First-principles data

| formula | case | method | remark | result |
|---|---|---|---|---|
| a Si dangling bond (backed by three O) near the interface of SiO2 on Si(001) (model 3) | 3.6 Å into the amorphous SiO2 from interface 2, total charge +1, reaction: Si-H + H on an anion → bare Si + H2 | r²SCAN | one path at one site in one model; the same calculation in HSE06 missed its lab check | activation energy of the forward reaction 0.65 eV; barrier height for the reverse reaction 0.31 eV; reaction energy 0.34 eV |
| Sc-doped wurtzite AlN with Sc on 20.8% of cation sites | σ = 0, single SQS configuration, Al₃₈Sc₁₀N₄₈ | GGA-PBEsol | the same calculation in r2SCAN+rVV10 missed its lab check | electromechanical coupling factor kt² 14.9 % |